First-principles data

Crystal & Symmetry & System & Method & Result \\
\hline
Ag2CaF8 & I422 & electron carriers & r2SCAN + SOC & Seebeck coefficient at 600 K and a carrier concentration of 1e+18 cm⁻³ -797 μV K⁻¹; Seebeck coefficient at 600 K and a carrier concentration of 1e+19 cm⁻³ -599 μV K⁻¹; Seebeck coefficient at 600 K and a carrier concentration of 1e+20 cm⁻³ -401 μV K⁻¹; Seebeck coefficient at 600 K and a carrier concentration of 1e+21 cm⁻³ -207 μV K⁻¹ \\
InIr2Zr & I4/mmm & - & PBEsol + SOC & EPC constant λ 0.19; percentage of the electron-phonon coupling constant λ from the three lowest branches 46 %; critical temperature for superconductivity 0.00 K; anisotropic T_c 0.00 K; electronic heat capacity coefficient renormalised by electron-phonon coupling 3.0 mJ/(K² mol of formula units); density of states at the Fermi level for both spins 0.27 per eV per atom \\